With DFT-LDA, we obtain for In2NBi (P3m1) a density of states within about 0.2 eV of the Fermi level of 0.380 states/eV per atom.